Calculated properties

Task: estimate the r2SCAN on HSE06 geometries result for a phosphorus-on-silicon substitution in tetragonal ZrSiO₄ (I4₁/amd) (charge 0, spin 1/2, about Cs symmetry, nucleus: Zr with 8 O at 2.19 to 2.33 Å, with the most spin) (remark: this charge is never the stable one).
Answer: net spin on the atom (in its Voronoi cell) 0.594 electrons

Q: What does DD-PBE0 on HSE06 geometries give for an osmium-on-germanium substitution in argutite (GeO₂) (charge 0, spin 1, about D2h symmetry, nucleus: Ge with 6 O at 1.86 to 1.91 Å, 3.46 Å from the atom with the most spin, mean of 4 alike) (remark: the isotropic part lacks core polarization)?
A: The isotropic ⁷³Ge hyperfine coupling a is -3.25 MHz and the axial ⁷³Ge hyperfine coupling b (A∥ = a + 2b) is -0.21 MHz.

Task: estimate the HSE06 at r2SCAN's lattice result for Sr on La's site next to interstitial H in rhombohedral LaAlO3 (R-3c) (charge 0, C1 symmetry, local vibrational mode: the 2nd highest of 3, a bend or wag of H across its bond to O).
Answer: harmonic wavenumber 1138 cm-1

Q: What does CCSD(T)//ωB97X-D3(BJ) give for the gas-phase protolysis Si(CH3)4 + CH3OH → Si(CH3)3(OCH3) + CH4?
A: The reaction enthalpy at 298 K is -109.5 kJ/mol.

Task: estimate the RPBE//rev-vdW-DF2 result for cleavage of CH₃CH₂CH₂* into CH₃CH₂CH* + H* on a D0₂₃ ZrAl₃(110) slab terminated by Al.
Answer: activation barrier from the adsorbed reactant 1.41 eV

Task: estimate the r2SCAN + one-dimensional multiphonon theory with HSE06 coupling result for a defect pair of a lithium interstitial and a magnesium-on-silicon substitution in low quartz (SiO₂) (μ_tot(q = +2) = 1 μB, μ_tot(q = +1) = 2 μB, q = +1 in a metastable atomic configuration) (remark: it has rearranged away from the named sites; the same atoms are lower as another defect; a lower electronic state was found; one vibration describes it poorly; one charge would lose its carrier to a band; from an extrapolated curve; other routes probably dominate; such values missed their lab check badly, and real capture can be far faster).
Answer: direct multiphonon capture cross-section at 300 K (electron capture at charge +2) 2.2e-18 cm²

Task: estimate the DFT-HSE06 result for a hafnium-on-aluminum substitution in θ-Al₂O₃ (charge 0, spin 1/2, on the Al site with 6 O at a mean 1.93 Å, about Cs symmetry, nucleus: Al with 6 O at 1.84 to 2.00 Å, 4.39 Å from the atom with the most spin) (remark: the isotropic part lacks core polarization).
Answer: principal ²⁷Al hyperfine value (smallest in size) 30.9 MHz, principal ²⁷Al hyperfine value (middle in size) 31.2 MHz and principal ²⁷Al hyperfine value (largest in size) 35.4 MHz

Q: What does PW6B95-D3(BJ)//ωB97X-D3(BJ) give for the product complex of the gas-phase ligand exchange PtH2F4 + BH3 → PtH3F3 + BH2F (singlet) (remark: not checked against measurements; strong spin-orbit coupling is left out)?
A: The enthalpy at 298 K relative to the separated reactants is -250.2 kJ/mol.